DFT results

formula; system; functional; remark; result
amorphous InGaZnO4 (cooled at 270 K/ps); "Zn atom (bonded to 4 O; 3.18 Å from the defect) at interstitial H (charge -1; as H on metal; nearest metals Zn at 1.6 Å, Zn at 1.8 Å, In at 2.7 Å, Zn at 3.2 Å and Zn at 3.6 Å)"; HSE06 on r2SCAN geometries; "such values missed their lab check; a learned potential made the glass; the structure isn't a minimum in HSE06; usually not the lowest form at this charge"; ⁶⁷Zn NMR quadrupolar coupling parameter C_Q 27.5 MHz
O interstitial at the asymmetric Σ27 (1 -4 1)/(-11 -4 5) grain boundary in bcc Mo (θ = 35.4°); 87 sites prescreened with a machine-learned potential, this one at rank 83 from the most stable, 0.79 solute atoms per square nanometre; PBEsol + Landauer transport; "the same calculation in r2SCAN missed its lab check on pure metals' clean boundaries; it moved off that site as it relaxed"; "change in specific resistance relative to the clean grain boundary 0.040 fΩ m²; resistance-area product 0.949 fΩ m²; mean probability of electron backscattering into the (1 -4 1) grain for incidence from that grain 54.8 %; mean probability of electron backscattering into the (-11 -4 5) grain for incidence from that grain 54.1 %; areal Landauer conductance 0.5738 ×10¹⁵ S/m²"
amorphous SiO2 with 4.1 OH per nm²; "reaction O-H* + InCp → O-In* + CpH (InCp = (cyclopentadienyl)indium) at a full inhibitor layer of (dimethylamino)trimethylsilane (bound by SiMe3(NMe2) + H* → SiC3H9* + C2H7N; 2.8 per nm²), 1.45 nm² cell, gas at 10 Pa"; transition-state theory on optB88-vdW//r2SCAN+rVV10; "not checked against measurements; one patch of a glass that a learned potential made; the slab has a lower form; with estimated vibrations"; "log10 of net reaction events per site per second at 150 °C, disregarding competing reactions -9.8; log10 of net reaction events per site per second at 250 °C, disregarding competing reactions -7.8; log10 of net reaction events per site per second at 350 °C, disregarding competing reactions -6.3"
the reaction CCHCHCCC* → CCHCHCC* + C* on Ru(10-11); -; r2SCAN+rVV10//rev-vdW-DF2; the same calculation in rev-vdW-DF2 missed its lab check; forward barrier Ea,fwd, referenced to the adsorbed reactant 1.17 eV
ZnEt2 adsorbed on hydroxylated monoclinic HfO2(001), with 7.6 bridging OH per nm²; not dissociated, surface concentration 0.95E14 cm-2; r2SCAN+rVV10; -; "q_ads (Bader, net) -0.02 e; change in vacuum level on adsorption 0.14 eV"